Crystal; Method; Conduction-band offset (second layer minus the first layer) [eV]; Valence-band offset (first layer minus the second layer) [eV]; Calculated Eg(first layer) [eV]; Calculated Eg(second layer) [eV]
Hg0.625Cd0.375Se0.125Te0.875/Hg0.1875Cd0.8125Se0.1875Te0.8125 on CdTe(110); HSE06 + spin-orbit coupling; 0.460; 0.209; 0.111; 0.780